{"compound": "bond scission RhCl(CO)2* → RhCl(CO)* + CO* on Si-terminated MnP-structure RhSi(011) (b < a < c) bearing 12.6 Si per nm²", "system": "A = 1.58 nm²", "method": "harmonic transition-state theory on rev-vdW-DF2", "remark": "this method missed its lab check on clean surfaces' barriers; the search may have missed a lower arrangement of the layer; only an estimate, as no saddle converged; may be too fast, as any rise to the separated fragments isn't counted", "log10 of the reaction probability per incident gas molecule at 300 °C": 0.0}
{"compound": "fluorite calcium fluoride", "system": "Er substitutional on Ca, Δμi = 0 for all elements, relative to the elemental phases", "method": "hybrid DFT (HSE06)", "remark": "the guest's 4f shell is frozen; not checked against measurements", "defect formation enthalpy with the Fermi energy at midgap [eV]": -1.75, "defect charge state q (EF at midgap) [e]": 1, "formation energy at the VBM for charge state +1 [eV]": -6.48, "formation energy at the VBM for charge state 0 [eV]": 2.43}
{"compound": "SnO2 (P42/mnm) doped on the O site at an atomic ratio Se/(Se+O) of 3.12% (1.7×10²¹ cm⁻³)", "system": "periodic array of neutral dopants, at the undoped r2SCAN lattice, site symmetry m", "method": "DFT (r2SCAN)", "remark": "not checked against measurements; another form is close in energy, and other methods may prefer it", "relative change in lattice parameter c on relaxing the cell [%]": 0.592, "basal-plane strain upon cell relaxation [%]": 1.128, "dopant-induced linear strain normalized to dopant density [Å³]": 5.50, "calculated band gap change due to dopant-induced lattice strain alone [eV]": -0.316}
{"compound": "F-43m BAs containing 5.7×10²⁰ cm⁻³ of Si_As defects (1.56% of As sites)", "system": "periodically doped with neutral impurities, r2SCAN cell parameters from before doping, excluding SOC", "method": "LAK on r2SCAN geometries", "remark": "the same calculation in HSE06 missed its lab check", "calculated band-gap change ΔEg for jellium hole doping of the pure host to the same carrier concentration [eV]": 0.009, "m*_opt (undoped host + jellium, same hole concentration) [m0]": 0.338, "unscreened plasma energy of the pristine host with as many holes and a uniform compensating background charge [eV]": 1.53}
{"compound": "Ti-O bond scission by aqueous HF2⁻ in Ti(OSiH3)2(OH)-OSiH3 (a model cluster for Ti silicate)", "system": "3 added explicit waters, c(etchant) = 1 mol/L, via initial addition of the new group to the metal", "method": "LC-ωPBE-D3(BJ)/SMD//B3LYP-D4", "remark": "this method missed its lab check; the change with temperature is unreliable; rough, as its top isn't a saddle; the metal has fewer neighbors than in many solids, so may react far more easily than its film; the metal may hold too few waters; ωB97M-V's barriers on metals are below measured ones; forms with a further bridge, which can be much lower, were left out", "base-10 logarithm of the per-bond Eyring rate in s⁻¹ at 80 °C and an etchant concentration of 1 mol L⁻¹": 6.2}
{"compound": "short-circuited W(110)/Hf0.5Zr0.5O2(001)/W(110) capacitor with a polar Pca2_1 film", "system": "8 cation planes thick, ordered alloy, bcc W strained to fit the film, abrupt single-domain model, polarization counted from cubic fluorite, with Zr in place of all the outermost cations at its top interface, polarized toward the top interface", "method": "TASK on r2SCAN+rVV10 geometries", "remark": "the same calculation in HSE06 missed its lab check", "Schottky barrier for electrons ΦBn (P away from the contact) [eV]": 1.90, "Schottky barrier for electrons ΦBn (P toward the contact) [eV]": 2.48, "φBp at the interface where P points from the electrode into the film [eV]": 3.45, "depth of the valence-band maximum below the electrode Fermi level (P toward the interface) [eV]": 2.88}
{"compound": "Ga-Zn-O in the amorphous phase (Ga:Zn at. ratio 1:5)", "system": "H atom (neighbours Ga at 1.61 Å (which has 3 O), Zn at 1.76 Å (3 O); nearest O at 2.78 and 2.82 Å) at an O vacancy holding one H (charge +1; as H on metal; the missing O was bonded to 1 Ga and 3 Zn; nearest metals Ga at 1.8 Å, Zn at 2.1 Å, Zn at 2.6 Å, Zn at 2.8 Å and Ga at 3.2 Å)", "method": "DFT (r2SCAN)", "remark": "such values missed their lab check, which had only other elements; a learned potential made the glass", "²H QCC (C_Q) [MHz]": 0.075, "electric-field-gradient (EFG) asymmetry η": 0.26}
{"compound": "wurtzite AlN", "space_group": "P63mc", "system": "Be on Al's site next to Zr on Al's site, charge +1, spin 1/2, about C1 symmetry, nucleus: N with 4 Al at 1.89 to 1.90 Å, 2.88 Å from the atom with the most spin", "method": "DD-PBE0 on HSE06 geometries", "¹⁴N isotropic hyperfine coupling constant [MHz]": 3.69, "¹⁴N dipolar HFCC A_dip (A∥ = A_iso + 2A_dip) [MHz]": 2.65, "CQ(¹⁴N) [MHz]": 0.23, "Voronoi atomic spin population ρ [electrons]": 0.046}
{"compound": "Si(OSiH3)2F–OSiH3 + H2O (aqueous Si–O cleavage assisted by H3PO4, SiO2 cluster model)", "system": "3 extra explicit H2O, [etchant] = 1 M, associative pathway", "method": "ωB97M-V/SMD//B3LYP-D4", "remark": "this method missed its lab check; the change with temperature is unreliable", "base-10 logarithm of the per-bond Eyring rate in s⁻¹ at 80 °C and an etchant concentration of 1 mol L⁻¹": 1.8, "base-10 logarithm of the per-bond Eyring rate in s⁻¹ at 160 °C and an etchant concentration of 1 mol L⁻¹": 1.6}
{"compound": "an extra Ge atom in amorphous TaC", "system": "relaxed from the largest voids, mean over sites", "method": "RPBE on r2SCAN geometries", "remark": "the same calculation in r2SCAN missed its lab check; a learned potential made the glass; the glass settled further at some sites; some hops don't start from their lowest state; single hops understate the barrier to diffusion", "smallest single-jump activation barrier [eV]": 1.39}
{"compound": "fully H-terminated diamond(111) (1 ML, one H per top-layer C)", "system": "etch step F2(g) → 2 F (near the surface, with no covalent bond to it), with none of the surface's bonds parted, where those two aren't free atoms, but lie 2.0 Å apart as the molecule's anion (the first reaction of F2 near the C-C back bond of (*C)3CH), in-plane cell area of 0.88 nm²", "method": "r2SCAN+rVV10", "remark": "a state is metallic, and so sensitive to the k-mesh; the gas has taken charge in one state, which semilocal DFT tends to put too low", "ZPE(product) − ZPE(separated reactants) [eV]": -0.01}
{"compound": "extra S atom at the dangling bond of a Si atom bound to three O atoms near the interface of SiO2 on the (0001) and (000-1) faces of 4H-SiC", "system": "4.6 Å into the a-SiO2 from interface 1, (0001) Si face of 4H-SiC in contact with SiO2", "method": "hybrid DFT (HSE06)", "remark": "one site in one model", "integrated spin density in charge state -1 [Bohr magnetons]": 0.00, "minimum bond length at the S atom (S–Si bond), charge state -1 [Å]": 1.987, "intrinsic atomic orbital charge, S atom, q = -1 [e]": -0.75}
{"compound": "gaseous SnCl(OH)", "system": "name: chloro(hydroxo)tin", "method": "G0W0@ωB97X-D3(BJ)//ωB97X-D3(BJ)", "remark": "not checked against measurements", "EB of occupied level 8 (numbered from the HOMO, degenerate levels grouped) [eV]": 24.3, "EB of occupied level 9 (numbered from the HOMO, degenerate levels grouped) [eV]": 30.2}
{"compound": "Ge(100)-(2×1):F with one F on each dimer atom", "system": "etch step (*Ge)GeF3 + Br(g) → *Ge• + GeBrF3(g) (Br• breaking the last Ge-Ge back bond; once the site has reacted with 2 F2), cell area 1.28 nm²", "method": "HSE06-D3(BJ)//r2SCAN+rVV10 with a ωB97M-V cluster correction", "remark": "r2SCAN+rVV10 missed its lab check on barriers; a barrierless path may exist; any barrier to the etchant's arrival is left out; its electronic state is in doubt; other bonds change too; semilocal DFT tends to lower or remove radicals' barriers; the saddle covers only a later part of the step; the saddle covers only part of the step", "reverse barrier from the adsorbed products [eV]": 0.50}
{"compound": "In-Ga-Zn oxide (amorphous, 1:3:2 metal atomic ratio)", "system": "O atom (bonded to 3 Ga and 1 Zn; 2.65 Å from the defect) at an O vacancy holding two H (charge +2; as one H on metal and a hydroxyl; the missing O was bonded to 1 Ga and 3 Zn; nearest metals Zn at 1.8 Å, Zn at 1.9 Å, Ga at 2.2 Å, Zn at 2.9 Å and Ga at 3.3 Å)", "method": "DFT (r2SCAN)", "remark": "such values missed their lab check; a learned potential made the glass", "C_Q(¹⁷O) [MHz]": 2.52, "electric-field-gradient (EFG) asymmetry η": 0.57}
{"compound": "Al-terminated D0₂₃-ZrAl3(110) with adsorbed Al(N(CH3)2)3I", "method": "rev-vdW-DF2", "nearest-neighbour N_ads–Al_surf distance [Å]": 2.04, "maximum Al-N bond length within the adsorbate [Å]": 1.95, "maximum C-N bond length within the adsorbate [Å]": 1.49, "length of the Al–I bond in the adsorbed state [Å]": 2.61}
{"compound": "Ta4N5", "space_group": "I4/m, #87", "system": "Ir substitutional on N, lowest-energy inequivalent site", "method": "optB86b-vdW on r2SCAN geometries", "remark": "not checked against measurements", "solution energy of Ir relative to bulk Ir and N2 [eV]": 4.20}
{"compound": "GaAl3P4", "space_group": "P-43m, #215", "system": "Sn substitutional on Al, alloy with an ordered atomic arrangement", "method": "hybrid DFT (HSE06)", "shortest Sn–P bond length, q = +1 [Å]": 2.49, "displacement of Sn from the lattice site in charge state +1 [Å]": 0.00}
{"compound": "monoclinic hafnium oxide", "system": "complex of a W substitutional on Hf and a Lu substitutional on Hf, charge state -1, total spin 1, approximate point group C1", "method": "hybrid DFT (HSE06)", "spin population summed over all Hf atoms [electrons]": 0.06, "spin population summed over all Lu atoms [electrons]": 0.00, "spin population summed over all O atoms [electrons]": 0.43, "spin population summed over all W atoms [electrons]": 1.51}
{"compound": "Ga-Zn-O in the amorphous phase (Ga:Zn at. ratio 1:1)", "system": "O atom (bonded to 3 Zn at 1.90 to 1.92 Å), no defects, quench #3", "method": "LAK on r2SCAN geometries", "remark": "such values missed their lab check; a learned potential made the glass", "C_Q(¹⁷O) [MHz]": 4.85}
{"compound": "single Ni atom adsorbed on Ir(100)", "method": "transition-state theory on PBEsol with r2SCAN+rVV10's prefactor", "remark": "the same calculation in r2SCAN+rVV10 missed its lab check on barriers; functionals disagree on its spin", "adatom hop rate per path along the easy diffusion direction at 25 °C [s⁻¹]": 0.0013, "adatom hop rate per path along the easy diffusion direction at 100 °C [s⁻¹]": 1.6, "adatom hop rate per path along the easy diffusion direction at 250 °C [s⁻¹]": 5700, "adatom hop rate per path along the easy diffusion direction at 400 °C [s⁻¹]": 530000}
{"compound": "the gas-phase ion-pair formation e⁻ + WCl5(NMe3) → WCl5⁻ + NMe3⁺ + e⁻", "method": "r2SCAN-D4//ωB97X-D3(BJ)", "remark": "not checked against measurements", "thermochemical reaction threshold ΔE(0 K) [eV]": 5.34}
{"compound": "CH3 adsorbed on Al/Rh-terminated RhAl(110) precovered with 9.9 Al per nm²", "system": "1.01 nm² cell", "method": "RPBE//rev-vdW-DF2", "remark": "the same calculation in rev-vdW-DF2 missed its lab check on clean surfaces", "surface binding energy of the adsorbate, Eb (negative if bound) [eV]": -2.46, "change in adsorption energy relative to the clean surface (positive = weaker binding) [eV]": -1.10}
{"compound": "reaction Rh(acac)(cod)(g) → Rh(s) + Hacac(g) + 4 C2H2(g) + 3/2 H2(g)", "system": "Hacac: acetylacetone (enol), acac: acetylacetonate, cod: 1,5-cyclooctadiene", "method": "ωB97M-V with measured sublimation enthalpies", "remark": "this method missed its lab check", "reaction enthalpy ΔH at T = 298 K [eV]": 8.32}
{"compound": "shorted capacitor of tetragonal (P4mm) BaTiO3 (001) on SrO-ended SrRuO3(001) and under Pt(001)", "system": "film 17 cation planes thick, TiO2-terminated, cubic perovskite SrRuO3 and fcc Pt both strained to fit the film, abrupt interfaces and a single domain, polarized downward", "method": "LDA on r2SCAN+rVV10 geometries", "remark": "the same calculation in HSE06 missed its lab check; sensitive to spin; a band edge is near the Fermi level in r2SCAN+rVV10, so carriers may spill into the film", "Schottky barrier for electrons ΦBn (P away from the contact) [eV]": 0.23, "Schottky barrier for electrons ΦBn (P toward the contact) [eV]": -0.03, "φBp at the interface where P points from the electrode into the film [eV]": 1.54, "depth of the valence-band maximum below the electrode Fermi level (P toward the interface) [eV]": 1.81}
{"compound": "baddeleyite (zirconia)", "system": "complex of a Sc substitutional on Zr and a N substitutional on O, charge -1, spin 1/2, on the O site with 4 Zr at a mean 2.21 Å, about C1 symmetry, nucleus: O with 3 Zr at 2.15 to 2.28 Å and 1 Sc at 2.20 Å, 2.69 Å from the atom with the most spin", "method": "DD-PBE0 on HSE06 geometries", "remark": "this charge is never the stable one", "isotropic hyperfine parameter a for ¹⁷O [MHz]": -13.7, "¹⁷O anisotropic HFCC A_aniso (A∥ = A_iso + 2A_aniso) [MHz]": -6.45, "oxygen-17 quadrupole coupling constant (QCC) [MHz]": -1.02, "Voronoi atomic spin population ρ [electrons]": 0.037}
{"compound": "4H-SiC", "space_group": "P63mc", "system": "Ti on Si's site next to interstitial O, 4H polytype, charge -1, spin 1/2, on the quasi-cubic site of Si, about Cs symmetry, nucleus: C with 4 Si at 1.86 to 1.92 Å, 4.7 Å from the atom with the most spin", "method": "PBEsol on HSE06 geometries", "remark": "this charge is never the stable one; sensitive to the k-mesh", "A_iso(¹³C) [MHz]": 23.1, "dipolar ¹³C hyperfine coupling constant T (A∥ = a_iso + 2T) [MHz]": 0.77, "Voronoi atomic spin population ρ [electrons]": 0.010}
{"compound": "α-Al2O3", "space_group": "R-3c", "system": "Ca on Al's site next to a vacancy of O, charge +2, spin 1/2, about C1 symmetry, nucleus: O with 3 Al at 1.84 to 1.91 Å and 1 Ca at 2.33 Å, 2.67 Å from the atom with the most spin", "method": "PBEsol on HSE06 geometries", "isotropic hyperfine parameter a for ¹⁷O [MHz]": -2.39, "¹⁷O anisotropic HFCC A_aniso (A∥ = A_iso + 2A_aniso) [MHz]": -6.54, "oxygen-17 quadrupole coupling constant (QCC) [MHz]": 2.76, "Voronoi atomic spin population ρ [electrons]": 0.039}
{"compound": "amorphous-phase As2Se3", "system": "reaction Se-Se + HF → Se-F + H-Se of one molecule with one Se-Se bond, minimum encountered when sampling such bonds", "method": "PBE0-D3(BJ) on r2SCAN+rVV10 geometries", "remark": "barely checked against measurements; a learned potential made the glass; probably about 0.2 eV too low, to judge by coupled cluster on molecules; the attacked bond doesn't fully break; a higher saddle may lie on the way", "energy of the activated complex relative to the free gas and the bare glass [eV]": 1.77}
{"compound": "α-cristobalite SiO2(101) with 4.9 single silanols per nm²", "system": "etch step (*O)3SiF + H2O(g) → (*O)2SiF(OH) + *OH (H2O breaking the Si-O back bond; biaxially strained by +2%), 1.70 nm² cell", "method": "r2SCAN+rVV10", "r(Si–O) (newly formed bond, product) [Å]": 1.63, "r(O–H) (newly formed bond, product) [Å]": 0.96}
{"compound": "wurtzite GaN", "space_group": "P63mc", "system": "Be on Ga's site next to a vacancy of N, charge 0, C3v symmetry, atom: the defect's Be, with 3 N as neighbours", "method": "DFT (r2SCAN)", "largest principal self-force constant with all other atoms frozen [eV/Å²]": 14.7, "on-site force constant along the intermediate principal axis (all other atoms fixed) [eV/Å²]": 14.4, "on-site force constant along the softest direction (all other atoms fixed) [eV/Å²]": 7.48}
{"compound": "Se substituted for the threefold-coordinated N of a dangling bond backed by three Ga, near the interface of Si3N4 with the polar faces of GaN", "system": "in the GaN, 1.1 Å away from interface 2 with Si3N4, nitrogen face (000-1)", "method": "hybrid DFT (HSE06)", "remark": "one site in one model", "integrated spin density in charge state +1 [Bohr magnetons]": 1, "minimum bond length at the Se atom (Se–Ga bond), charge state +1 [Å]": 2.366, "intrinsic atomic orbital charge, Se atom, q = +1 [e]": -0.05, "largest local magnetic moment by Hirshfeld analysis, on N, charge state +1 [Bohr magnetons]": 0.63}